Simulation summary

| Compound | Symmetry | Case | Functional | Remark | Result |
|---|---|---|---|---|---|
| V3CAs | Cmcm | r2SCAN structure, axes a < c < b | LAK | - | Sharvin conductance per unit area through the (111) plane 0.640 ×10¹⁵ S/m² |
| Sr2PbGe2 | Cmmm | r2SCAN structure, axes a < c < b | r²SCAN + SOC | - | Sharvin conductance per unit area through the (001) plane 0.262 ×10¹⁵ S/m²; Sharvin conductance per unit area through the (100) plane 0.298 ×10¹⁵ S/m²; Sharvin conductance per unit area through the (010) plane 0.204 ×10¹⁵ S/m²; Sharvin conductance per unit area through the (110) plane 0.302 ×10¹⁵ S/m²; Sharvin conductance per unit area through the (101) plane 0.313 ×10¹⁵ S/m²; Sharvin conductance per unit area through the (011) plane 0.268 ×10¹⁵ S/m² |
| Li2Ca | Fd-3m | r2SCAN structure | r2SCAN | - | Sharvin conductance per unit area through the (001) plane 0.676 ×10¹⁵ S/m²; Sharvin conductance per unit area through the (110) plane 0.678 ×10¹⁵ S/m²; Sharvin conductance per unit area through the (111) plane 0.663 ×10¹⁵ S/m² |
| LaCuGe2 | Cmcm | r2SCAN structure, axes c < a < b | LAK | - | Sharvin conductance per unit area through the (001) plane 0.315 ×10¹⁵ S/m²; Sharvin conductance per unit area through the (100) plane 0.342 ×10¹⁵ S/m²; Sharvin conductance per unit area through the (010) plane 0.201 ×10¹⁵ S/m²; Sharvin conductance per unit area through the (110) plane 0.339 ×10¹⁵ S/m²; Sharvin conductance per unit area through the (101) plane 0.306 ×10¹⁵ S/m²; Sharvin conductance per unit area through the (011) plane 0.314 ×10¹⁵ S/m² |
| Ba5Sn3 | I4/mcm | r2SCAN structure | PBEsol | - | Sharvin conductance per unit area through the (001) plane 0.0358 ×10¹⁵ S/m²; Sharvin conductance per unit area through the (100) plane 0.0798 ×10¹⁵ S/m²; Sharvin conductance per unit area through the (110) plane 0.0822 ×10¹⁵ S/m²; Sharvin conductance per unit area through the (101) plane 0.0751 ×10¹⁵ S/m²; Sharvin conductance per unit area through the (111) plane 0.0789 ×10¹⁵ S/m² |
| LuAlB4 | Cmmm | r2SCAN structure, axes c < a < b | r2SCAN | - | Sharvin conductance per unit area through the (111) plane 0.442 ×10¹⁵ S/m² |
| Lu3Ni6Si2 | Im-3m | r2SCAN structure | PBEsol | - | Sharvin conductance per unit area through the (001) plane 0.177 ×10¹⁵ S/m²; Sharvin conductance per unit area through the (110) plane 0.180 ×10¹⁵ S/m²; Sharvin conductance per unit area through the (111) plane 0.182 ×10¹⁵ S/m² |
| Sc3RhC4 | Immm | r2SCAN structure, axes a < b < c | LAK | the lattice has imaginary phonons at 295 K in one or more functionals | Sharvin conductance per unit area through the (111) plane 0.485 ×10¹⁵ S/m² |
| Heusler Ni2TiGa | - | r2SCAN structure | HSE06 | the lattice has imaginary phonons at 295 K in one or more functionals | Sharvin conductance per unit area through the (001) plane 0.649 ×10¹⁵ S/m²; Sharvin conductance per unit area through the (110) plane 0.713 ×10¹⁵ S/m²; Sharvin conductance per unit area through the (111) plane 0.752 ×10¹⁵ S/m² |
| Zr2Ga | I4/mcm | r2SCAN structure | r2SCAN | - | Sharvin conductance per unit area through the (001) plane 0.670 ×10¹⁵ S/m²; Sharvin conductance per unit area through the (100) plane 0.524 ×10¹⁵ S/m²; Sharvin conductance per unit area through the (110) plane 0.516 ×10¹⁵ S/m²; Sharvin conductance per unit area through the (101) plane 0.681 ×10¹⁵ S/m²; Sharvin conductance per unit area through the (111) plane 0.648 ×10¹⁵ S/m² |
| Ca7Tl3N2 | Cmmm | r2SCAN structure, axes c < a < b | PBEsol | - | Sharvin conductance per unit area through the (111) plane 0.397 ×10¹⁵ S/m² |
| Ca3Ga5 | Cmcm | r2SCAN structure, axes a < b < c | r2SCAN | - | Sharvin conductance per unit area through the (111) plane 0.309 ×10¹⁵ S/m² |
| rocksalt TiN | - | r2SCAN structure | HSE06 | - | Sharvin conductance per unit area through the (001) plane 1.14 ×10¹⁵ S/m²; Sharvin conductance per unit area through the (110) plane 1.27 ×10¹⁵ S/m²; Sharvin conductance per unit area through the (111) plane 1.32 ×10¹⁵ S/m² |
| LaPdIn2 | Cmcm | r2SCAN structure, axes a < c < b | r²SCAN + SOC | - | Sharvin conductance per unit area through the (001) plane 0.381 ×10¹⁵ S/m²; Sharvin conductance per unit area through the (100) plane 0.398 ×10¹⁵ S/m²; Sharvin conductance per unit area through the (010) plane 0.390 ×10¹⁵ S/m²; Sharvin conductance per unit area through the (110) plane 0.411 ×10¹⁵ S/m²; Sharvin conductance per unit area through the (101) plane 0.407 ×10¹⁵ S/m²; Sharvin conductance per unit area through the (011) plane 0.418 ×10¹⁵ S/m² |
| RbCu4S3 | P4/mmm | r2SCAN structure | PBEsol | - | Sharvin conductance per unit area through the (001) plane 0.0898 ×10¹⁵ S/m²; Sharvin conductance per unit area through the (100) plane 0.307 ×10¹⁵ S/m²; Sharvin conductance per unit area through the (110) plane 0.288 ×10¹⁵ S/m²; Sharvin conductance per unit area through the (101) plane 0.292 ×10¹⁵ S/m²; Sharvin conductance per unit area through the (111) plane 0.281 ×10¹⁵ S/m² |
| B2 ScIr | Pm-3m | r2SCAN structure | PBEsol | - | Sharvin conductance per unit area through the (001) plane 0.273 ×10¹⁵ S/m²; Sharvin conductance per unit area through the (110) plane 0.299 ×10¹⁵ S/m²; Sharvin conductance per unit area through the (111) plane 0.307 ×10¹⁵ S/m² |